DFT results

We ran MACE-MPA-0 (machine-learned potential) on a (001)-oriented surface of Rb2PdH2 (I4/mmm) (d_slab = 12.7 Å) and found that its surface energy is 0.12 J/m2.

When CsNa2TaS4 (I-42m) is calculated with DFT-r2SCAN, the formation energy is -1.43 eV/atom.

We ran DFT-HSE06 on an I atom occupying a Se lattice site (site 2 of 4) in KAsSe2 (Cc) (1 out of 16) (remark: doubtful) and found that its computed widest gap near the Fermi level is 0.985 eV.

We ran DFT-r2SCAN on a neutral Al vacancy (site 1 of 3) in Ti2Al5 (P-1) (28-atom cell) and found that its mean outward shift of the defect site's first shell of neighbours is 0.002 Å and its largest shift of a host atom is 0.067 Å.

When Pt2B (P63/mmc) is calculated with WC, the density of states within about 0.4 eV of the Fermi level is 0.503 states/eV per atom.

We ran DFT-r2SCAN on LaAuInGa2 (Imm2) and found that its density of states within about 0.2 eV of the Fermi level is 0.268 states/eV per atom.

When the (0001) surface of Ag3Zn3In (P63/m) (9.3 Å film) is calculated with DFT-r2SCAN, the mean distance to the nearest neighbour is 2.737 Å, the distance between the film's outermost nuclei is 7.639 Å and the shortest distance between two atoms is 2.711 Å.

We ran DFT-r2SCAN on Ba2Au3InGa4 (P-4m2) and found that its lattice constant a is 4.626 Å and its lattice constant c is 10.91 Å.

We ran DFT-HSE06 on VRh5 (Cmmm) and found that its computed band gap is 0.00 eV.

When Rb4ZnP2 (R-3m) is calculated with WC, the computed band gap is 0.80 eV.

We ran DFT-PBEsol on a (001)-oriented surface of AmI2 (americium(II) iodide) (P21/c) (d_slab = 11.4 Å) and found that its mean distance to the nearest neighbour is 3.104 Å, its distance between the film's outermost nuclei is 10.91 Å and its shortest distance between two atoms is 3.009 Å.

When a Mo atom occupying a Cu lattice site in stannite copper zinc germanium sulfide (1 out of 10) is calculated with PBEsol+DMFT, the largest lasting moment of a d shell in the paramagnet is 0.229 μB and the largest instantaneous moment of a d shell is 1.543 μB.

When a (10-10) film of CaAuSb (about 8 Å thick, with In for the outermost Au) is calculated with DFT-PBEsol, the mean distance to the nearest neighbour is 2.935 Å, the height between the outermost atoms is 7.816 Å and the distance from a replaced site to the nearest atom of the rest of the film is 3.088 Å.

We ran PET-OMat-S (machine-learned potential) on a neutral Ir-on-Sn antisite (4-fold site) in CaIr2Sn2 (P4/nmm) (30-atom cell, from the pure elements) and found that its formation energy is 1.06 eV.

We ran r2SCAN+D3(BJ) on TaMoS3Te (Pm) and found that its density of states within about 0.4 eV of the Fermi level is 0.324 states/eV per atom.

We ran SOGGA on a Zn atom occupying a Sn lattice site in L12 Pd3Sn (Pm-3m) (1 out of 8) (remark: doubtful) and found that its substitution energy is 1.13 eV.

When a neutral Ru monovacancy in Ru2Pt2NiAl5 (P4/mmm) (40 atoms per supercell) is calculated with r2SCAN+SOC, the density of states within about 0.4 eV of the Fermi level is 0.337 states/eV per atom.

When Zn substituting for Ga in KGaSb4 (Pnma) (1 in 8) is calculated with DFT-r2SCAN, the lattice constant a is 10.51 Å, the lattice constant b is 4.211 Å, the lattice constant c is 18.10 Å, the mean distance from the doped site to its 4 nearest neighbours is 2.692 Å and the change in volume per atom is -0.173 %.

We ran DFT-PBEsol on a (010)-oriented surface of Ag5F6 (C2/m) (d_slab = 14.6 Å) and found that its surface energy is 0.64 J/m2.

When Mg2Ac4Ni2O11N (P4/mmm) (middle dopant pair) is calculated with CAM-B3LYP, the computed widest gap near the Fermi level is 2.570 eV, the net spin moment of the cell is 2 μB and the largest spin moment on one atom is 0.664 μB.

When Au substituting for Cu in NiAs-type SnCu (P63/mmc) (1 in 16) is calculated with MACE-MPA-0 (machine-learned potential), the substitution energy is -0.34 eV.

We ran MACE-MPA-0 (machine-learned potential) on a neutral Na-on-Hg antisite defect in NaBaHgBi (F-43m) (vs. pure elements, 32 atoms/cell) and found that its formation energy is 0.42 eV.

When a neutral vanadium monovacancy (site 3 of 7) in V13Mo3 (Amm2) (supercell size: 32 atoms, chemical potential limit: Mo-rich) is calculated with SCAN+rVV10 (remark: doubtful: it includes the strain energy of another functional's geometry), the formation energy is 3.01 eV.

We ran PET-OMat-S (machine-learned potential) on Sn2BiSbTe5 (Cm) and found that its formation energy is -0.20 eV/atom.